DFT results

Calculations on the reaction HBr(g) → Br(surface) + 1/2 H2(g) on Cu(110) slab, initially bare, with Br surface coverage of 1.4 atoms per square nanometre (surface area of 0.72 nm² per cell) with RPBE//r²SCAN+rVV10 (remark: r2SCAN+rVV10 missed its lab check) yield a mean reaction energy between zero coverage and this coverage of -1.15 eV.
Calculations on the reaction HCl(g) → HCl(surface, split or whole) on HCl-dosed hydroxylated m-HfO2(001), 7.6 bridging OH/nm² before dosing and 3.8 HCl/nm² adsorbed (surface area of 1.05 nm² per cell) with rev-vdW-DF2//r²SCAN+rVV10 (remark: not checked against measurements) yield a mean reaction energy between zero coverage and this coverage of -1.34 eV and a mean ΔE_rxn from 1.9 nm⁻² up to this coverage of -1.20 eV.
With rev-vdW-DF2//r²SCAN+rVV10, we obtain for the reaction 2 N(surface) + 3/2 O2(g) → 3 O(surface) + N2(g) on initially clean beta-Si3N4(10-10) with 3 O substituted for 2 N at each of 4.5 × 10¹⁴ sites/cm² (surface area of 1.32 nm² per cell) (remark: not checked against measurements; a rebuilt layer, which a real surface needn't reach; the slab may be too thin) a mean reaction energy between zero coverage and this coverage of -11.73 eV.
Calculations on the reaction H(surface) + HI(g) → I(surface) + H2(g) on Si(111):H, one H on each top Si atom, after substituting I for 0.9 H per nm² (surface area of 1.15 nm² per cell) with r²SCAN+rVV10 (remark: this method missed its lab check on metals) yield a mean reaction energy between zero coverage and this coverage of -1.01 eV.